DFT results

Formula, Space group, Case, Functional, Calculated lowest direct bandgap [eV]
lanthanum oxide fluoride, "Pnma, orthorhombic", -, HSE06, 6.56
Cs2LiAuS2, Cccm, -, HSE06, 3.23
MoSiO5, P4/nmm, -, HSE06, 3.57
LiNa₅Si₂O₇, "P1, triclinic", -, HSE06, 5.13
tungsten(V) oxytrichloride, "P4₂/mnm, tetragonal", NSP calculation, r²SCAN+rVV10, 0.40
MoS₂Br₃, "P-1, triclinic", -, r²SCAN+U+rVV10, 1.53
EuSr₃N₂Cl₂, "Cm, monoclinic", -, r2SCAN, 0.08
NaLiMnO2, P-4m2, -, HSE06, 2.28